First-principles data

| compound | symmetry | case | functional | result |
|---|---|---|---|---|
| CuCo4Nb | F-43m | Zn-on-Co substitution, 1 in 16 | PBEsol | density of states N(E) averaged over approximately EF ± 0.4 eV 1.170 states/eV per atom; spin polarisation of the electronic states near the Fermi level -37.13 %; largest local spin magnetic moment μ_spin 0.738 μB |
| Al2CuMo4Nb | Pm | - | LDA | density of states N(E) averaged over approximately EF ± 0.4 eV 0.625 states/eV per atom |
| alpha′-InAg3 | Pm-3m | Mg-on-In substitution, 1 in 8 | PBEsol | density of states N(E) averaged over approximately EF ± 0.4 eV 0.295 states/eV per atom |
| Ta2Rh5Ni | Pbam | neutral Rh vacancy (site 3 of 3), 32-atom cell | optB86b-vdW | density of states N(E) averaged over approximately EF ± 0.4 eV 0.679 states/eV per atom |